Simulation summary

[r2SCAN+rVV10] ScBN2 (P-62m), in the unit cell of AlBN2: mean distance to the nearest neighbour = 1.518 Å, mean distance from the Sc site to its 3 nearest neighbours = 1.881 Å
[MACE-MPA-0 (machine-learned potential)] AlGa3N4 (Amm2): formation energy = -0.76 eV per atom
[PET-OMat-S+D3(BJ) (machine-learned potential)] Al5P3As2 (I-4m2), (110)-plane biaxial strain: -2.25%: energy relative to the unstrained cell = 8.192 meV/atom, mean in-plane stress, positive in tension = -2.813 GPa
[WC] AuBiSn2 (P-3m1): density of states within about 0.2 eV of the Fermi level = 0.458 states/eV per atom, mean Fermi velocity = 9.551 10⁵ m/s
[DFT (PBEsol)] Cd3Zn3Sb4 (P-42m), 6 GPa: density of states within about 0.2 eV of the Fermi level = 0.231 states/eV per atom
[DFT (PBE)] BaAl2TiO6 (R32): hole mass (harmonic mean over directions) = 1.040 m_e
[DFT (PBE)] Ta2HfC3 (I4/mmm): volume = 11.6 Å³ per atom
[SevenNet-0 (machine-learned potential)] AlIn6N7 (C2/m): volume = 12.7 Å³ per atom
[MACE-MPA-0 (machine-learned potential)] ScAgCs2F6 (Fm-3m): volume = 19.1 Å³ per atom
[LAK] V2CdO6 (C2/m), in the unit cell of ZnV2O6 (remark: doubtful): hole mass (harmonic mean over directions) = 2.503 m_e
[DFT (r2SCAN)] SnSiGe2 (P-4m2): elastic constant C33 = 114.5 GPa, elastic constant C44 = 56.94 GPa, Poisson's ratio (Hill average) = 0.218, Vickers hardness (empirical estimate) = 7.099 GPa, longitudinal speed of sound in a polycrystal = 5.163 km/s, transverse speed of sound in a polycrystal = 3.100 km/s
[DFT (PBEsol)] ScInY2O6 (R3): formation energy = -3.14 eV per atom